Li₂VO₃(OH) (space group No. 4) / r2SCAN+rVV10 / formation energy: -2.2 eV/atom
KScTe2 (space group P63/mmc) / DFT-HSE06 / calculated least direct gap: 2.28 eV / calculated band gap with spin-orbit coupling: 1.31 eV
CsBiWO₆ (space group No. 74) / r2SCAN+U / density: 7.00 g/cm³ / energy above competing phases: 18 meV/atom
Ti3V5Co8Cu3Si8 (space group Pmm2) / DFT-r2SCAN / bulk modulus: 204 GPa